Simulation summary

Calculations on tetragonal InTiSrSi₂ (space group P4/nmm) with r²SCAN yield a theoretical E_g of 0.00 eV.
Calculations on orthorhombic IrSr₂O₅ (space group Pnma) with r²SCAN yield a site magnetic moment (max.) of 1.03 μ_B, a spontaneous magnetization of 0.00 T and an energy gain of the FM state over the most stable alternative spin configuration of -53 meV per magnetic atom.